Crystal, Symmetry, Method, Volume [Å³ per atom]
Zn2InN (zinc indium nitride), No. 25, r2SCAN meta-GGA, 15
Bi2SiSe5, No. 14, r²SCAN+rVV10, 29
Ni-Pd-Ag compound Ni3Pd5Ag, No. 107, r2SCAN meta-GGA, 14
BiSc2Se5 (bismuth scandium selenide), No. 2, r²SCAN+rVV10, 26
Nb-Cr-Co compound NbCrCo2, No. 225, r2SCAN meta-GGA, 13
Zr2ReB3 (zirconium rhenium boride), No. 63, r2SCAN meta-GGA, 12
Ta-Mo-Mn compound Ta3MoMn4, No. 229, r2SCAN meta-GGA, 14
LaAgSb2O5, No. 2, r²SCAN+rVV10, 16
CuHgF7 (copper mercury fluoride), No. 15, r2SCAN meta-GGA, 16
BaCaSn2Sb4, P21/m, r2SCAN meta-GGA, 34
ScNi2B2C, No. 139, r2SCAN meta-GGA, 10
Cs-Na-Al-Bi compound Cs2NaAlBi2, No. 72, r2SCAN meta-GGA, 40
Sr2Mg3S5, C2/m, r2SCAN meta-GGA, 22
BaCoN (barium cobalt nitride), No. 63, r2SCAN meta-GGA, 20
W4Ge3, P21/m, r2SCAN meta-GGA, 19
BaNb2Co2As4 (barium niobium cobalt arsenide), No. 53, r²SCAN+rVV10, 22
CrRuO5 (chromium ruthenium oxide), No. 62, r²SCAN+rVV10, 13
tetragonal MnCuAs, -, r²SCAN+rVV10, 15
Bi4Fe2O9 (bismuth iron oxide), No. 7, r²SCAN+U, 15
PdAg2, P-3m1, r2SCAN meta-GGA, 16
SiCO4, No. 5, r²SCAN+rVV10, 14
KCuFe2S4 (potassium copper iron sulfide), No. 9, r2SCAN meta-GGA, 24
Cu3ZnO4, P-1, r2SCAN meta-GGA, 10
HfIr12In3B2 (hafnium iridium indium boride), No. 115, r2SCAN meta-GGA, 15